According to r2SCAN meta-GGA, Cd3BeCr8S16 [P63mc] has a total magnetic moment per atom of 0.86 μ_B/atom.
According to r2SCAN meta-GGA, LiCoN [Pnma, #62] has a total magnetic moment per atom of 0.00 μ_B/atom.
At the r2SCAN meta-GGA level, CaMn3Si2 [P6/mmm] shows a total magnetic moment per atom of 0.00 μ_B/atom.
At the r2SCAN meta-GGA level, SrZn<sub>2</sub>O(TeO<sub>3</sub>)<sub>2</sub> [C2, #5] shows a total magnetic moment per atom of 0.00 μ_B/atom.
At the r2SCAN meta-GGA level, MnTaO<sub>4</sub> [I4<sub>1</sub>md, #109] shows a total magnetic moment per atom of 0.67 μ_B/atom.
At the r2SCAN meta-GGA level, Ba<sub>2</sub>(AsO<sub>4</sub>)F [P2<sub>1</sub>/c, #14] shows a total magnetic moment per atom of 0.00 μ_B/atom.
At the r²SCAN+rVV10 level, CoGa<sub>2</sub>Se<sub>3</sub> [R-3m, #166] shows a total magnetic moment per atom of 0.00 μ_B/atom.
According to r2SCAN meta-GGA, GaHfHO3 [Pbca] has a total magnetic moment per atom of 0.00 μ_B/atom.
According to r2SCAN meta-GGA, Ta<sub>4</sub>Ge [Pnnm, #58] has a total magnetic moment per atom of 0.00 μ_B/atom.
According to r²SCAN+rVV10, AlSn<sub>2</sub>Bi [R-3m, #166] has a total magnetic moment per atom of 0.00 μ_B/atom.
At the r²SCAN+rVV10 level, LaBiSbO6 [P-1] shows a total magnetic moment per atom of 0.00 μ_B/atom.
According to r2SCAN meta-GGA, Hf<sub>5</sub>B<sub>2</sub> [I4/mmm, #139] has a total magnetic moment per atom of 0.00 μ_B/atom.
At the r²SCAN+rVV10 level, CaSn3Se4 [Pm-3m] shows a total magnetic moment per atom of 0.00 μ_B/atom.
According to r²SCAN+rVV10, ScSbSe<sub>2</sub> [P-1, #2] has a total magnetic moment per atom of 0.00 μ_B/atom.
At the r²SCAN+rVV10 level, In<sub>2</sub>SnS<sub>5</sub> [P-1, #2] shows a total magnetic moment per atom of 0.00 μ_B/atom.
At the r2SCAN meta-GGA level, Zr2NbGe2 [P4/mbm] shows a total magnetic moment per atom of 0.00 μ_B/atom.
According to r²SCAN+rVV10, Sn<sub>3</sub>S<sub>5</sub> [P-1, #2] has a total magnetic moment per atom of 0.00 μ_B/atom.
At the r²SCAN+U level, BaPbCr<sub>2</sub>O<sub>5</sub> [P2<sub>1</sub>, #4] shows a total magnetic moment per atom of 0.00 μ_B/atom.
According to r2SCAN meta-GGA, Mo3Fe4Si4 [Immm] has a total magnetic moment per atom of 0.00 μ_B/atom.
At the r2SCAN meta-GGA level, CuNiMoO<sub>5</sub> [C2/c, #15] shows a total magnetic moment per atom of 0.00 μ_B/atom.
According to r2SCAN meta-GGA, BaAlSn<sub>3</sub> [Pnma, #62] has a total magnetic moment per atom of 0.00 μ_B/atom.
According to r2SCAN meta-GGA, La<sub>2</sub>CoN<sub>3</sub> [Immm, #71] has a total magnetic moment per atom of 0.35 μ_B/atom.
According to r2SCAN meta-GGA, ScCr<sub>6</sub>IrTe<sub>12</sub> [P-31m, #162] has a total magnetic moment per atom of 0.92 μ_B/atom.
According to r²SCAN+rVV10, InBrF<sub>2</sub> [Cmcm, #63] has a total magnetic moment per atom of 0.00 μ_B/atom.